First-principles data

Calculations on orthorhombic K₂CuCl₃ [Pnma, orthorhombic] with the Bethe-Salpeter equation (on r²SCAN's bands) yield a S1 exciton binding energy (BSE) of 1.145 eV, a splitting between the lowest singlet and the lowest bright exciton of 5 meV, an energy of the first non-dark singlet exciton relative to the lowest singlet of 5 meV, a first bright exciton's total oscillator strength of 0.48 per nm³, a polarization-maximized oscillator strength of the lowest bright excitonic transition of 1.4 per nm³ and a singlet–triplet exchange splitting of the lowest exciton of 284.8 meV. Calculations on tetragonal Li₂SiN₂ [I4̄2d, tetragonal] with the Bethe-Salpeter equation (on r²SCAN's bands) yield a S1 exciton binding energy (BSE) of 0.442 eV, a splitting between the lowest singlet and the lowest bright exciton of 0.000 meV, a first bright exciton's total oscillator strength of 3.58 per nm³ and a singlet–triplet exchange splitting of the lowest exciton of 41.4 meV. Calculations on orthorhombic SbF₃ [C222₁, orthorhombic] with the Bethe-Salpeter equation (on r²SCAN's bands) yield a S1 exciton binding energy (BSE) of 1.379 eV, a splitting between the lowest singlet and the lowest bright exciton of 0.000 meV, a first bright exciton's total oscillator strength of 6.79 per nm³, a polarization-maximized oscillator strength of the lowest bright excitonic transition of 20.4 per nm³ and a singlet–triplet exchange splitting of the lowest exciton of 1375.8 meV. With the Bethe-Salpeter equation (on r²SCAN's bands), we obtain for hexagonal CsCaH₃ [P6₃/mmc, hexagonal] a S1 exciton binding energy (BSE) of 1.346 eV, a splitting between the lowest singlet and the lowest bright exciton of 90 meV, a first bright exciton's total oscillator strength of 4.34 per nm³, a polarization-maximized oscillator strength of the lowest bright excitonic transition of 6.5 per nm³ and a singlet–triplet exchange splitting of the lowest exciton of 381.6 meV. With the Bethe-Salpeter equation (on r²SCAN's bands), we obtain for NbAs7O13 [R3m] (gap: G0W0) a S1 exciton binding energy (BSE) of 1.828 eV, a splitting between the lowest singlet and the lowest bright exciton of 604 meV, an energy of the first non-dark singlet exciton relative to the lowest singlet of 181 meV, a first bright exciton's total oscillator strength of 0.46 per nm³, a polarization-maximized oscillator strength of the lowest bright excitonic transition of 0.7 per nm³ and a singlet–triplet exchange splitting of the lowest exciton of 351.0 meV. Calculations on perovskite KTaO₃ with the Bethe-Salpeter equation (on r²SCAN's bands) yield a S1 exciton binding energy (BSE) of 0.252 eV, a splitting between the lowest singlet and the lowest bright exciton of 16 meV, an energy of the first non-dark singlet exciton relative to the lowest singlet of 16 meV, a first bright exciton's total oscillator strength of 4.22 per nm³ and a polarization-maximized oscillator strength of the lowest bright excitonic transition of 4.2 per nm³. With the Bethe-Salpeter equation (on r²SCAN's bands), we obtain for rhombohedral Ca(OH)₂ [R3̄m, rhombohedral] a S1 exciton binding energy (BSE) of 1.077 eV, a splitting between the lowest singlet and the lowest bright exciton of 0.000 meV, an energy of the first non-dark singlet exciton relative to the lowest singlet of 0.000 meV, a first bright exciton's total oscillator strength of 4.51 per nm³, a polarization-maximized oscillator strength of the lowest bright excitonic transition of 6.8 per nm³ and a singlet–triplet exchange splitting of the lowest exciton of 228.9 meV. With the Bethe-Salpeter equation (on r²SCAN's bands), we obtain for BaZr(AsO4)2 [C2/m] (gap: G0W0) a S1 exciton binding energy (BSE) of 1.073 eV, a splitting between the lowest singlet and the lowest bright exciton of 167 meV, an energy of the first non-dark singlet exciton relative to the lowest singlet of 163 meV, a first bright exciton's total oscillator strength of 0.54 per nm³, a polarization-maximized oscillator strength of the lowest bright excitonic transition of 0.8 per nm³ and a singlet–triplet exchange splitting of the lowest exciton of 140.2 meV. With the Bethe-Salpeter equation (on r²SCAN's bands), we obtain for orthorhombic P₄S [Amm2, orthorhombic] a S1 exciton binding energy (BSE) of 0.383 eV, a splitting between the lowest singlet and the lowest bright exciton of 0.000 meV and an energy of the first non-dark singlet exciton relative to the lowest singlet of 0.000 meV. Calculations on tetragonal Hf₈TiSi₇O₃₂ [I4̄2m, tetragonal] (gap: G0W0) with the Bethe-Salpeter equation (on r²SCAN's bands) yield a S1 exciton binding energy (BSE) of 1.328 eV and a singlet–triplet exchange splitting of the lowest exciton of 236.3 meV. Calculations on rhombohedral Y₆WO₁₂ [R3̄, rhombohedral] (gap: G0W0) with the Bethe-Salpeter equation (on r²SCAN's bands) yield a S1 exciton binding energy (BSE) of 1.118 eV, a splitting between the lowest singlet and the lowest bright exciton of 517 meV, an energy of the first non-dark singlet exciton relative to the lowest singlet of 309 meV, a first bright exciton's total oscillator strength of 0.16 per nm³, a polarization-maximized oscillator strength of the lowest bright excitonic transition of 0.2 per nm³ and a singlet–triplet exchange splitting of the lowest exciton of 214.4 meV. With the Bethe-Salpeter equation (on r²SCAN's bands), we obtain for orthorhombic RbK₂PdF₅ [Pnma, orthorhombic] a S1 exciton binding energy (BSE) of 4.005 eV, an energy of the first non-dark singlet exciton relative to the lowest singlet of 2907 meV and a singlet–triplet exchange splitting of the lowest exciton of 547.9 meV. With the Bethe-Salpeter equation (on r²SCAN's bands), we obtain for monoclinic Ge₂AsSeCl₃ [Pm, monoclinic] a S1 exciton binding energy (BSE) of 0.632 eV, a splitting between the lowest singlet and the lowest bright exciton of 300 meV and a singlet–triplet exchange splitting of the lowest exciton of 359.2 meV. Calculations on orthorhombic CsLuMgS₃ [Cmcm, orthorhombic] with the Bethe-Salpeter equation (on r²SCAN's bands) yield a S1 exciton binding energy (BSE) of 0.516 eV, a splitting between the lowest singlet and the lowest bright exciton of 0.000 meV, an energy of the first non-dark singlet exciton relative to the lowest singlet of 0.000 meV, a first bright exciton's total oscillator strength of 1.21 per nm³, a polarization-maximized oscillator strength of the lowest bright excitonic transition of 3.6 per nm³ and a singlet–triplet exchange splitting of the lowest exciton of 113.1 meV. With the Bethe-Salpeter equation (on r²SCAN's bands), we obtain for hexagonal AlN [P6₃/mmc, hexagonal] (gap: G0W0) a S1 exciton binding energy (BSE) of 0.183 eV and a splitting between the lowest singlet and the lowest bright exciton of 0.000 meV. In the lab, AlN (P63mc) shows an exciton binding energy of 48 meV, or 0.048 eV. Calculations on orthorhombic GeBrF [Pnma, orthorhombic] with the Bethe-Salpeter equation (on r²SCAN's bands) yield a S1 exciton binding energy (BSE) of 0.593 eV, a splitting between the lowest singlet and the lowest bright exciton of 0.000 meV, a first bright exciton's total oscillator strength of 13.49 per nm³, a polarization-maximized oscillator strength of the lowest bright excitonic transition of 40.5 per nm³ and a singlet–triplet exchange splitting of the lowest exciton of 271.7 meV. With the Bethe-Salpeter equation (on r²SCAN's bands), we obtain for cubic NaSbF₆ [Fm3̄m, cubic] a S1 exciton binding energy (BSE) of 3.688 eV, a splitting between the lowest singlet and the lowest bright exciton of 919 meV, a first bright exciton's total oscillator strength of 2.65 per nm³ and a singlet–triplet exchange splitting of the lowest exciton of 389.5 meV. Calculations on NaLiS [P4/nmm] with the Bethe-Salpeter equation (on r²SCAN's bands) yield a S1 exciton binding energy (BSE) of 0.365 eV, a splitting between the lowest singlet and the lowest bright exciton of 0.000 meV, a first bright exciton's total oscillator strength of 3.25 per nm³, a polarization-maximized oscillator strength of the lowest bright excitonic transition of 4.9 per nm³ and a singlet–triplet exchange splitting of the lowest exciton of 56.4 meV. Calculations on hexagonal K₂Si₂O₅ [P6₃, hexagonal] (gap: G0W0) with the Bethe-Salpeter equation (on r²SCAN's bands) yield a S1 exciton binding energy (BSE) of 1.230 eV, a splitting between the lowest singlet and the lowest bright exciton of 3 meV, an energy of the first non-dark singlet exciton relative to the lowest singlet of 3 meV, a first bright exciton's total oscillator strength of 0.93 per nm³, a polarization-maximized oscillator strength of the lowest bright excitonic transition of 1.4 per nm³ and a singlet–triplet exchange splitting of the lowest exciton of 155.8 meV. Calculations on trigonal Cu₂ZrBr₆ [P3̄, trigonal] with the Bethe-Salpeter equation (on r²SCAN's bands) yield a S1 exciton binding energy (BSE) of 0.648 eV, a splitting between the lowest singlet and the lowest bright exciton of 0.000 meV, a first bright exciton's total oscillator strength of 0.79 per nm³ and a singlet–triplet exchange splitting of the lowest exciton of 38.0 meV. Calculations on CsRbS [F-43m] with the Bethe-Salpeter equation (on r²SCAN's bands) yield a S1 exciton binding energy (BSE) of 0.663 eV. Calculations on trigonal AlSn₂Cl₇ [P31m, trigonal] with the Bethe-Salpeter equation (on r²SCAN's bands) yield a S1 exciton binding energy (BSE) of 0.709 eV, a splitting between the lowest singlet and the lowest bright exciton of 257 meV, a first bright exciton's total oscillator strength of 0.30 per nm³, a polarization-maximized oscillator strength of the lowest bright excitonic transition of 0.9 per nm³ and a singlet–triplet exchange splitting of the lowest exciton of 491.8 meV. Calculations on orthorhombic CsRbSnClF₃ [Pnma, orthorhombic] with the Bethe-Salpeter equation (on r²SCAN's bands) yield a S1 exciton binding energy (BSE) of 1.172 eV, a splitting between the lowest singlet and the lowest bright exciton of 2 meV, an energy of the first non-dark singlet exciton relative to the lowest singlet of 2 meV, a first bright exciton's total oscillator strength of 1.63 per nm³, a polarization-maximized oscillator strength of the lowest bright excitonic transition of 4.9 per nm³ and a singlet–triplet exchange splitting of the lowest exciton of 563.9 meV. With the Bethe-Salpeter equation (on r²SCAN's bands), we obtain for tetragonal HgNbO₃ [I4₁22, tetragonal] (gap: HSE06) a S1 exciton binding energy (BSE) of 0.355 eV, a splitting between the lowest singlet and the lowest bright exciton of 26 meV, an energy of the first non-dark singlet exciton relative to the lowest singlet of 0.000 meV, a first bright exciton's total oscillator strength of 0.44 per nm³, a polarization-maximized oscillator strength of the lowest bright excitonic transition of 0.7 per nm³ and a singlet–triplet exchange splitting of the lowest exciton of 40.0 meV. With the Bethe-Salpeter equation (on r²SCAN's bands), we obtain for trigonal NaCoP₂S₆ [P312, trigonal] a S1 exciton binding energy (BSE) of 0.313 eV, an energy of the first non-dark singlet exciton relative to the lowest singlet of 0.000 meV and a singlet–triplet exchange splitting of the lowest exciton of 335.1 meV. With the Bethe-Salpeter equation (on r²SCAN's bands), we obtain for hexagonal Cs₂SnGe₃O₉ [P6₃/m, hexagonal] (gap: G0W0) a S1 exciton binding energy (BSE) of 0.630 eV, a splitting between the lowest singlet and the lowest bright exciton of 223 meV, an energy of the first non-dark singlet exciton relative to the lowest singlet of 223 meV, a first bright exciton's total oscillator strength of 0.24 per nm³, a polarization-maximized oscillator strength of the lowest bright excitonic transition of 0.7 per nm³ and a singlet–triplet exchange splitting of the lowest exciton of 233.1 meV. Calculations on orthorhombic LiMg₂TcN₄ [Pmn2₁, orthorhombic] (gap: HSE06) with the Bethe-Salpeter equation (on r²SCAN's bands) yield a S1 exciton binding energy (BSE) of 1.071 eV, a splitting between the lowest singlet and the lowest bright exciton of 382 meV, an energy of the first non-dark singlet exciton relative to the lowest singlet of 23 meV, a first bright exciton's total oscillator strength of 0.17 per nm³, a polarization-maximized oscillator strength of the lowest bright excitonic transition of 0.5 per nm³ and a singlet–triplet exchange splitting of the lowest exciton of 272.5 meV. Calculations on monoclinic Li₂InGaO₄ [Pc, monoclinic] with the Bethe-Salpeter equation (on r²SCAN's bands) yield a S1 exciton binding energy (BSE) of 0.442 eV, a splitting between the lowest singlet and the lowest bright exciton of 0.000 meV and a singlet–triplet exchange splitting of the lowest exciton of 73.1 meV. Calculations on tetragonal K₂MgH₄ [I4/mmm, tetragonal] with the Bethe-Salpeter equation (on r²SCAN's bands) yield a S1 exciton binding energy (BSE) of 0.852 eV, a splitting between the lowest singlet and the lowest bright exciton of 111 meV, an energy of the first non-dark singlet exciton relative to the lowest singlet of 111 meV, a first bright exciton's total oscillator strength of 5.77 per nm³, a polarization-maximized oscillator strength of the lowest bright excitonic transition of 17.3 per nm³ and a singlet–triplet exchange splitting of the lowest exciton of 376.7 meV. With the Bethe-Salpeter equation (on r²SCAN's bands), we obtain for zircon LuVO₄ (gap: HSE06) a S1 exciton binding energy (BSE) of 1.241 eV and a singlet–triplet exchange splitting of the lowest exciton of 353.6 meV. With the Bethe-Salpeter equation (on r²SCAN's bands), we obtain for cubic Rb₂CeBr₆ [Fm3̄m, cubic] a S1 exciton binding energy (BSE) of 1.367 eV, a splitting between the lowest singlet and the lowest bright exciton of 274 meV, a first bright exciton's total oscillator strength of 0.23 per nm³ and a singlet–triplet exchange splitting of the lowest exciton of 1.7 meV. Calculations on cubic SrLuReH₆ [F4̄3m, cubic] (gap: HSE06) with the Bethe-Salpeter equation (on r²SCAN's bands) yield a S1 exciton binding energy (BSE) of 0.294 eV, a splitting between the lowest singlet and the lowest bright exciton of 3 meV, an energy of the first non-dark singlet exciton relative to the lowest singlet of 3 meV, a first bright exciton's total oscillator strength of 1.66 per nm³, a polarization-maximized oscillator strength of the lowest bright excitonic transition of 1.7 per nm³ and a singlet–triplet exchange splitting of the lowest exciton of 45.4 meV.